Simulation summary

amorphous InGaZnO4 of low density (5.24 g/cm³), O atom (neighbours Zn at 1.86 Å (which has 4 O), Zn at 1.91 Å (4 O), In at 2.11 Å (5 O)), defect-free, quenched sample 3, 1 eV broadening, energy scale calibrated to ZnO's measured peak / LAK with a full core hole on r2SCAN geometries (remark: not checked against measurements; a learned potential made the glass) / O K-edge XANES peak height (absolute cross section, peak 1 of 3): 0.87 Mb / O K-edge XAS peak cross-section (peak 2 of 3): 0.92 Mb / O K-edge absorption cross section at the 3rd of 3 peaks: 0.48 Mb
amorphous phase of In-Ga-Zn-O with 5:1:6 cation stoichiometry, O atom (of a hydroxyl; neighbours In at 2.14 Å (which has 5 O), In at 2.20 Å (6 O), Zn at 2.47 Å (5 O); H at 0.994 Å; 0.99 Å from the defect) at interstitial H (charge +1; as a hydroxyl; nearest metals In at 2.5 Å, In at 2.7 Å, In at 2.7 Å, Zn at 2.8 Å and Zn at 3.0 Å), 1 eV broadening, energy scale calibrated to ZnO's measured peak / r2SCAN with a full core hole (remark: not checked against measurements; a learned potential made the glass) / O K-edge XANES peak height (absolute cross section, peak 1 of 3): 0.89 Mb / O K-edge XAS peak cross-section (peak 2 of 3): 1.08 Mb / O K-edge absorption cross section at the 3rd of 3 peaks: 1.27 Mb
amorphous phase of In-Ga-Zn-O with 1:1:4 cation stoichiometry, O atom (neighbours Ga at 1.82 Å (which has 4 O), Zn at 1.94 Å (4 O), Zn at 2.08 Å (5 O)), defect-free, quenched sample 1, 1 eV broadening, energy scale calibrated to ZnO's measured peak / LAK with a full core hole on r2SCAN geometries (remark: not checked against measurements; a learned potential made the glass) / O K-edge XANES peak height (absolute cross section, peak 1 of 2): 1.24 Mb / O K-edge XAS peak cross-section (peak 2 of 2): 0.45 Mb
amorphous In-Zn-O with In:Zn = 1:1, O atom (of a hydroxyl; neighbours Zn at 1.96 Å (which has 5 O), Zn at 2.05 Å (4 O), In at 2.25 Å (5 O); H at 0.976 Å; 0.98 Å from the defect) at interstitial H (charge +1; as a hydroxyl; nearest metals Zn at 2.3 Å, Zn at 2.5 Å, In at 2.7 Å, Zn at 2.7 Å and In at 2.9 Å), 1 eV broadening, energy scale calibrated to ZnO's measured peak / r2SCAN with a full core hole (remark: not checked against measurements; a learned potential made the glass; includes a lasting rearrangement of the glass) / O K-edge XANES peak height (absolute cross section, peak 1 of 2): 1.39 Mb / O K-edge XAS peak cross-section (peak 2 of 2): 0.47 Mb
amorphous In-Ga-O with In:Ga = 3:1, O atom (neighbours Ga at 1.90 Å (which has 3 O), Ga at 2.14 Å (4 O), In at 2.19 Å (6 O), In at 2.37 Å (6 O); 2.61 Å from the defect) at an O vacancy (charge 0; the missing O was bonded to 1 In and 2 Ga; nearest metals Ga at 1.6 Å, Ga at 1.9 Å, In at 2.0 Å, Ga at 3.2 Å and In at 3.2 Å), 1 eV broadening, energy scale calibrated to ZnO's measured peak / r2SCAN with half a core hole (remark: not checked against measurements; a learned potential made the glass) / O K-edge XANES peak height (absolute cross section, peak 1 of 4): 0.96 Mb / O K-edge XAS peak cross-section (peak 2 of 4): 0.78 Mb / O K-edge absorption cross section at the 3rd of 4 peaks: 0.94 Mb / O K-edge absorption cross section at the 4th of 4 peaks: 0.94 Mb
amorphous phase of In-Ga-Zn-O with 10:1:1 cation stoichiometry, O atom (neighbours Ga at 1.87 Å (which has 5 O), In at 2.09 Å (6 O), In at 2.19 Å (5 O)), defect-free, quenched sample 3, 1 eV broadening, energy scale calibrated to ZnO's measured peak / r2SCAN with half a core hole (remark: not checked against measurements; a learned potential made the glass) / O K-edge XANES peak height (absolute cross section, peak 1 of 3): 0.83 Mb / O K-edge XAS peak cross-section (peak 2 of 3): 0.98 Mb / O K-edge absorption cross section at the 3rd of 3 peaks: 0.79 Mb
amorphous phase of In-Ga-Zn-O with 3:1:2 cation stoichiometry, O atom (neighbours Zn at 1.89 Å (which has 4 O), Zn at 1.99 Å (5 O), In at 2.15 Å (5 O), In at 2.39 Å (4 O); 3.57 Å from the defect) at an O vacancy (charge 0; the missing O was bonded to 2 In and 1 Ga; nearest metals In at 1.7 Å, In at 1.9 Å, Ga at 2.3 Å, In at 3.3 Å and In at 3.7 Å), 1 eV broadening, energy scale calibrated to ZnO's measured peak / LAK with a full core hole on r2SCAN geometries (remark: not checked against measurements; a learned potential made the glass; it may ionize in a larger cell) / O K-edge XANES peak height (absolute cross section, peak 1 of 3): 1.12 Mb / O K-edge XAS peak cross-section (peak 2 of 3): 0.55 Mb / O K-edge absorption cross section at the 3rd of 3 peaks: 0.53 Mb
amorphous In-Zn-O with In:Zn = 1:3, O atom (neighbours Zn at 1.91 Å (which has 4 O), Zn at 2.06 Å (5 O), Zn at 2.08 Å (4 O), In at 2.15 Å (5 O)), defect-free, quenched sample 1, 1 eV broadening, energy scale calibrated to ZnO's measured peak / r2SCAN with half a core hole (remark: not checked against measurements; a learned potential made the glass) / O K-edge XANES peak height (absolute cross section, peak 1 of 4): 0.87 Mb / O K-edge XAS peak cross-section (peak 2 of 4): 0.87 Mb / O K-edge absorption cross section at the 3rd of 4 peaks: 0.91 Mb / O K-edge absorption cross section at the 4th of 4 peaks: 0.88 Mb
amorphous phase of In-Ga-Zn-O with 2:1:1 cation stoichiometry, O atom (neighbours In at 2.07 Å (which has 6 O), In at 2.11 Å (5 O), In at 2.12 Å (5 O)), defect-free, quenched sample 4, 1 eV broadening, energy scale calibrated to ZnO's measured peak / LAK with a full core hole on r2SCAN geometries (remark: not checked against measurements; a learned potential made the glass) / O K-edge XANES peak height (absolute cross section, peak 1 of 4): 0.89 Mb / O K-edge XAS peak cross-section (peak 2 of 4): 0.63 Mb / O K-edge absorption cross section at the 3rd of 4 peaks: 0.56 Mb / O K-edge absorption cross section at the 4th of 4 peaks: 0.51 Mb
amorphous phase of In-Ga-Zn-O with 1:1:2 cation stoichiometry, O atom (neighbours Ga at 1.89 Å (which has 3 O), Zn at 1.98 Å (4 O), Zn at 2.07 Å (4 O), In at 2.27 Å (6 O); 2.43 Å from the defect) at an O vacancy (charge 0; the missing O was bonded to 2 Ga and 1 Zn; nearest metals Ga at 1.4 Å, Ga at 1.4 Å, Zn at 2.1 Å, In at 3.1 Å and Zn at 3.2 Å), 1 eV broadening, energy scale calibrated to ZnO's measured peak / LAK with a full core hole on r2SCAN geometries (remark: not checked against measurements; a learned potential made the glass) / O K-edge XANES peak height (absolute cross section, peak 1 of 2): 0.97 Mb / O K-edge XAS peak cross-section (peak 2 of 2): 0.46 Mb
amorphous phase of In-Ga-Zn-O with 5:1:3 cation stoichiometry, O atom (of a hydroxyl; neighbours In at 2.19 Å (which has 6 O), In at 2.21 Å (6 O), In at 2.44 Å (6 O); H at 0.966 Å; 0.97 Å from the defect) at interstitial H (charge +1; as a hydroxyl; nearest metals Zn at 2.3 Å, In at 2.6 Å, In at 2.7 Å, In at 2.7 Å and Zn at 3.0 Å), 1 eV broadening, energy scale calibrated to ZnO's measured peak / r2SCAN with half a core hole (remark: not checked against measurements; a learned potential made the glass) / O K-edge XANES peak height (absolute cross section, peak 1 of 3): 1.06 Mb / O K-edge XAS peak cross-section (peak 2 of 3): 0.88 Mb / O K-edge absorption cross section at the 3rd of 3 peaks: 0.68 Mb
In2O3 (amorphous), O atom (neighbours In at 2.23 Å (which has 6 O), In at 2.24 Å (6 O), In at 2.25 Å (6 O)), defect-free, quenched sample 4, 1 eV broadening, energy scale calibrated to ZnO's measured peak / r2SCAN with half a core hole (remark: not checked against measurements; a learned potential made the glass) / O K-edge XANES peak height (absolute cross section, peak 1 of 3): 1.19 Mb / O K-edge XAS peak cross-section (peak 2 of 3): 0.97 Mb / O K-edge absorption cross section at the 3rd of 3 peaks: 0.39 Mb
amorphous phase of In-Ga-Zn-O with 1:3:6 cation stoichiometry, O atom (of a hydroxyl; neighbours Zn at 2.03 Å (which has 4 O), Zn at 2.11 Å (5 O), In at 2.28 Å (5 O); H at 1.002 Å; 1.0 Å from the defect) at interstitial H (charge +1; as a hydroxyl; nearest metals Zn at 2.4 Å, Zn at 2.5 Å, Zn at 2.7 Å, Ga at 2.9 Å and In at 2.9 Å), 1 eV broadening, energy scale calibrated to ZnO's measured peak / r2SCAN with a full core hole (remark: not checked against measurements; a learned potential made the glass) / O K-edge XANES peak height (absolute cross section, peak 1 of 3): 1.18 Mb / O K-edge XAS peak cross-section (peak 2 of 3): 1.60 Mb / O K-edge absorption cross section at the 3rd of 3 peaks: 0.39 Mb
Ga2O3 (amorphous), O atom (neighbours Ga at 1.84 Å (which has 5 O), Ga at 1.93 Å (6 O), Ga at 2.12 Å (5 O), Ga at 2.15 Å (5 O)), defect-free, quenched sample 1, 1 eV broadening, energy scale calibrated to ZnO's measured peak / r2SCAN with half a core hole (remark: not checked against measurements; a learned potential made the glass) / O K-edge XANES peak height (absolute cross section, peak 1 of 3): 1.14 Mb / O K-edge XAS peak cross-section (peak 2 of 3): 0.96 Mb / O K-edge absorption cross section at the 3rd of 3 peaks: 1.14 Mb
amorphous phase of In-Ga-Zn-O with 1:2:1 cation stoichiometry, O atom (neighbours In at 2.05 Å (which has 6 O), In at 2.10 Å (5 O), In at 2.19 Å (6 O), In at 2.28 Å (5 O)), defect-free, quenched sample 3, 1 eV broadening, energy scale calibrated to ZnO's measured peak / r2SCAN with half a core hole (remark: not checked against measurements; a learned potential made the glass) / O K-edge XANES peak height (absolute cross section, peak 1 of 3): 1.27 Mb / O K-edge XAS peak cross-section (peak 2 of 3): 0.74 Mb / O K-edge absorption cross section at the 3rd of 3 peaks: 0.93 Mb
amorphous phase of In-Ga-Zn-O with 4:1:1 cation stoichiometry, O atom (neighbours In at 2.10 Å (which has 5 O), In at 2.12 Å (5 O), In at 2.12 Å (5 O), In at 2.52 Å (6 O); 2.74 Å from the defect) at an O vacancy (charge +2; the missing O was bonded to 3 In and 1 Zn; nearest metals In at 2.3 Å, In at 2.4 Å, In at 2.4 Å, Zn at 2.7 Å and Ga at 3.6 Å), 1 eV broadening, energy scale calibrated to ZnO's measured peak / LAK with a full core hole on r2SCAN geometries (remark: not checked against measurements; a learned potential made the glass; includes a lasting rearrangement of the glass) / O K-edge XANES peak height (absolute cross section, peak 1 of 3): 0.89 Mb / O K-edge XAS peak cross-section (peak 2 of 3): 0.59 Mb / O K-edge absorption cross section at the 3rd of 3 peaks: 0.53 Mb
amorphous In-Ga-Zn oxide (In:Ga:Zn = 3:1:1), O atom (of a hydroxyl; neighbours In at 2.14 Å (which has 6 O), In at 2.34 Å (6 O), In at 2.43 Å (5 O); H at 0.969 Å; 0.97 Å from the defect) at interstitial H (charge +1; as a hydroxyl; nearest metals In at 2.5 Å, In at 2.8 Å, In at 2.9 Å, In at 3.1 Å and In at 3.1 Å), 1 eV broadening, energy scale calibrated to ZnO's measured peak / r2SCAN with a full core hole (remark: not checked against measurements; a learned potential made the glass) / O K-edge XANES peak height (absolute cross section, peak 1 of 3): 1.34 Mb / O K-edge XAS peak cross-section (peak 2 of 3): 0.77 Mb / O K-edge absorption cross section at the 3rd of 3 peaks: 0.50 Mb
amorphous phase of In-Ga-Zn-O with 4:2:3 cation stoichiometry, O atom (neighbours Ga at 1.88 Å (which has 5 O), Zn at 1.93 Å (4 O), In at 2.11 Å (6 O)), defect-free, quenched sample 3, 1 eV broadening, energy scale calibrated to ZnO's measured peak / r2SCAN with a full core hole (remark: not checked against measurements; a learned potential made the glass) / O K-edge XANES peak height (absolute cross section, peak 1 of 3): 0.85 Mb / O K-edge XAS peak cross-section (peak 2 of 3): 0.73 Mb / O K-edge absorption cross section at the 3rd of 3 peaks: 0.57 Mb
amorphous In-Ga-O with In:Ga = 1:1, O atom (neighbours Ga at 1.81 Å (which has 4 O), Ga at 1.83 Å (4 O), In at 2.19 Å (6 O); 1.63 Å from the defect) at an O vacancy (charge +2; the missing O was bonded to 1 In and 3 Ga; nearest metals In at 2.0 Å, Ga at 2.3 Å, Ga at 2.5 Å, Ga at 2.6 Å and Ga at 2.9 Å), 1 eV broadening, energy scale calibrated to ZnO's measured peak / r2SCAN with half a core hole (remark: not checked against measurements; a learned potential made the glass) / O K-edge XANES peak height (absolute cross section, peak 1 of 6): 0.94 Mb / O K-edge XAS peak cross-section (peak 2 of 6): 1.00 Mb / O K-edge absorption cross section at the 3rd of 6 peaks: 0.63 Mb / O K-edge absorption cross section at the 4th of 6 peaks: 0.60 Mb / O K-edge absorption cross section at the 5th of 6 peaks: 0.61 Mb / O K-edge absorption cross section at the 6th of 6 peaks: 0.63 Mb